1. Fe2Pt3Ni [P2/m], (001) surface, 19.8-Å-thick slab: RPBE density of states within about 0.2 eV of the Fermi level 1.003 states/eV per atom, spin polarisation near the Fermi level -59.01 %, largest spin moment on one atom 3.112 μB
2. PdAg3 [Pnnm], (100) surface, 7.5-Å-thick slab: DFT-PBE density of states within about 0.2 eV of the Fermi level 0.349 states/eV per atom